First-principles data

| formula | symmetry | functional | remark | calculated band gap [eV] |
|---|---|---|---|---|
| Al1 Ca1 N1 O3 Si1 | #62 | DFT-r2SCAN | - | 4.5 |
| N2 O4 Sc1 Si2 Y1 | #15 | DFT-HSE06 | - | 4.8 |
| Cu1 Lu1 Te4 Zn2 | #160 | an optimally tuned hybrid with spin-orbit coupling | - | 1.2 |
| Cd4 K10 S17 Si4 | #161 | DFT-HSE06 | - | 3.7 |
| Ga1 Si1 Tm1 | #109 | DFT-r2SCAN | 4f levels left out | 0.0 |
| C22H3 | #2 | DFT-HSE06 | - | 0.3 |
| Ag1 Ba1 Cu1 Ge1 Te4 | #144 | DFT-HSE06 | - | 1.1 |
| Al4 Au1 Sr1 | #63 | DFT-r2SCAN | - | 0.0 |